| Formula | Case | Functional | Remark | Thermodynamic transition level ε(+1/0) relative to the valence band maximum of amorphous InGaZnO4 [eV] | Thermodynamic transition level ε(+1/-1) relative to the valence band maximum of amorphous InGaZnO4 [eV] | Thermodynamic transition level ε(0/-1) relative to the valence band maximum of amorphous InGaZnO4 [eV] |
|---|---|---|---|---|---|---|
| oxygen vacancy with incorporated hydrogen near the interface of amorphous SiO2 on amorphous InGaZnO4, model 2 | 5.7 Å into the a-SiO2 from interface 2 | HISS | one site in one model; one charge is only metastable; the same calculation in HSE06 missed its lab check | 4.29 | 4.38 | 4.48 |